DFT results

crystal & system & functional & remark & result \\
\hline
In0.25Ga0.75N on (0001) GaN with C substitution for N at the interface & 2.85×10¹⁴ per cm² & HSE06 & - & E_rel (N site, GaN interior, main interface site = 0) 0.17 eV; total energy with the impurity replacing N in the first atomic layer of In0.25Ga0.75N minus that with it at the main interface site 0.00 eV; E_rel (N site, In0.25Ga0.75N interior, main interface site = 0) 0.03 eV \\
NbC(100)/GeS monolayer & - & r2SCAN+rVV10 & - & work per unit area to rigidly separate the interface 0.866 J m-2; interfacial separation d_int 2.848 Å; WF of the contact 3.708 eV; E_vac(with sheet) − E_vac(without sheet) 0.066 eV \\
CuPd(110)/KTaO3(110) stack & - & r2SCAN+rVV10 & this method failed a lab check: a work of adhesion's change between two substrates & work of separation (WoS) 0.89 J m-2; interfacial work of adhesion (bounded above by 2γ of the metal) 0.89 J m-2; contact angle 123 degrees \\
Ag(111)/BaO(110) stack & - & r2SCAN+rVV10 & - & equilibrium interface separation d_eq 2.76 Å \\
Pd(111) on MgSiN2(100) (β-NaFeO2 structure) & - & r2SCAN+rVV10 & this method failed its lab check & work of separation (WoS) 2.36 J m-2; interfacial work of adhesion (bounded above by 2γ of the metal) 2.36 J m-2; contact angle 76 degrees \\
Sr3GeO(010) [Pnma] with a SrCeN2(10-14) [R-3m] overlayer & - & r2SCAN+rVV10 with HSE06 band edges & - & hole barrier from SrCeN2 into Sr3GeO -1.37 eV; electron barrier from Sr3GeO into SrCeN2 -0.06 eV \\
GaSb(001) covered by NbGe2 & - & r²SCAN & - & interfacial energy σ 1.30 J m-2 \\
Al3Ni deposited on a-ZrO2 & - & r²SCAN & a learned potential made the glass; this method failed a lab check: effective work function on HfO₂ & effective work function 3.654 eV \\
ScAlN2(010) [Pmc2_1] [wurtzite (10-10)] deposited on SrO(100) [Fm-3m] & - & r2SCAN+rVV10 & - & work of interfacial separation 1.15 J m-2; smallest cross-interface atomic separation 2.20 Å; interface dipole potential 1.72 eV \\
F-43m AlSb(110) on I-42d AgGaTe2(110), fit 3 & - & r2SCAN+rVV10 & this method missed its lab check & hole barrier from AlSb into AgGaTe2 0.08 eV; electron barrier from AgGaTe2 into AlSb 0.72 eV \\
GaSb(001) covered by Ni2B & - & r2SCAN with HSE06 band edges & this method failed its lab check & n-type SBH 0.48 eV; p-type SBH 0.06 eV \\
H-terminated diamond(110) covered by AuAl2 & - & r2SCAN with HSE06 band edges & this method failed its lab check & n-type SBH 4.93 eV; p-type SBH 0.37 eV \\